Simulation summary

r2SCAN0 run on RbHgBiF₆ (space group P312) finished: calculated minimum direct energy gap = 6.034 eV
HSE06+D3 run on GaSeI (space group C2/m) finished: calculated minimum direct energy gap = 2.090 eV